HfO2 (P21/c), baddeleyite structure, axes a < b < c, β = 100°, in compression along [100], other stresses relaxed / r²SCAN / shortest Hf-O distance (among the unstrained crystal's neighbours, at the highest stress): 2 Å / longest Hf-O distance (among the unstrained crystal's neighbours, at the highest stress): 2.26 Å / shortest O-O distance (among the unstrained crystal's neighbours, at the highest stress): 2.4 Å / longest O-O distance (among the unstrained crystal's neighbours, at the highest stress): 2.57 Å
ordered In0.75Al0.25As (P-43m, No. 215), Zn at the Al position, an ordered alloy / r2SCAN+rVV10 with HSE06 band edges (remark: this method missed its lab check) / highest stable charge: 0.00 e / lowest stable charge: -1 e
Sr-Zr codoped zincblende AlN with 16.7% and 16.7% of the cations replaced, respectively, stress-free, one quasi-random Al32Sr8Zr8N48 cell / r2SCAN+rVV10 / effective coordination number of N: 3.3 / mean bond length of N: 1.948 Å
aluminum–arsenic neutral-atom pair in isolation, lowest electronic state found, relative to the separate atoms / scalar-relativistic r2SCAN (remark: not checked against measurements) / interaction energy (0.2 Å apart): 8193.4 eV / interaction energy (0.25 Å apart): 5138.2 eV / interaction energy (0.3 Å apart): 3358.9 eV / interaction energy (0.35 Å apart): 2270.8 eV / interaction energy (0.4 Å apart): 1590.6 eV / interaction energy (0.45 Å apart): 1153.8 eV